{"compound": "Al3P2As", "space_group": "P-4m2, no. 115", "system": "external pressure of 1 GPa", "method": "r2SCAN", "computed direct gap Eg,dir [eV]": 1.737}
{"compound": "LuKO2", "space_group": "R-3m", "method": "r2SCAN", "computed direct gap Eg,dir [eV]": 1.253}
{"compound": "K2Cd2OSe2", "space_group": "C2/m, no. 12", "system": "+1.5% equibiaxial strain in (010)", "method": "GW (G0W0 from r²SCAN)", "computed direct gap Eg,dir [eV]": 2.517}
{"compound": "Cu2Al2S3Te", "space_group": "C2, no. 5", "system": "+0.75% equibiaxial strain in (100)", "method": "PBEsol", "computed direct gap Eg,dir [eV]": 1.096}